Calculated properties

1. gas-phase ligand-exchange reaction TiHF3 + SiH4 → TiH2F2 + SiH3F: transition-state theory with Eckart tunneling on CCSD(T)//ωB97X-D3(BJ) (remark: not checked against measurements; its basis overbinds saddles with such heavy atoms, so the barrier is probably too low) log10 of the high-pressure-limit rate constant (cm³ molecule⁻¹ s⁻¹) at 100 °C -24.8, log10 of the high-pressure-limit rate constant (cm³ molecule⁻¹ s⁻¹) at 200 °C -22.3, log10 of the high-pressure-limit rate constant (cm³ molecule⁻¹ s⁻¹) at 300 °C -20.6, log10 of the high-pressure-limit rate constant (cm³ molecule⁻¹ s⁻¹) at 400 °C -19.4
2. Si, complex of a substitutional Te impurity and a F interstitial (Te_Si–F_i), charge 0, spin 1/2, about C3v symmetry, nucleus: Si with 1 F at 1.72 Å, 3 Si at 2.36 Å and 1 Te at 2.90 Å, 4.5 Å from the atom with the most spin: PBEsol on HSE06 geometries (remark: the cell is far too small for this state; sensitive to the k-mesh; rough, as it's sensitive to the k-mesh; the isotropic part lacks core polarization) A_iso(²⁹Si) -32.1 MHz, ²⁹Si anisotropic HFCC A_aniso (A∥ = A_iso + 2A_aniso) 0.02 MHz